First-principles data

Within r2SCAN meta-GGA, Ba2LaRu6Sb6 in Fmmm is found to have a calculated energy band gap of 0.00 eV.